DFT results

Crystal	Space group	System	Method	Remark	A_iso(¹³⁹La) [MHz]	¹³⁹La dipolar hyperfine term A_dip (A∥ = A_iso + 2A_dip) [MHz]
hexagonal La2O3	P-3m1	F on O's site next to a vacancy of O, charge -1, spin 1, on the O site with 6 La at a mean 2.73 Å and the O site with 4 La at a mean 2.39 Å, about Cs symmetry, nucleus: La with 6 O at 2.38 to 2.85 Å, 3.68 Å from the atom with the most spin	DFT-HSE06	hardly checked against measurements for such a metal; the orbital term is left out, and may be large; the isotropic part lacks core polarization	-8.16	3.48